Computed values

When Tl₂Au₄SbBi in Fmmm, orthorhombic is calculated with PET-MAD-S 1.6 (machine-learned potential) (remark: without LO-TO splitting), the highest zone-center phonon frequency is 107 cm⁻¹.
We ran PBEsol on AlLa in Pm-3m, cubic (remark: without LO-TO splitting) and found that its highest zone-center phonon frequency is 199 cm⁻¹.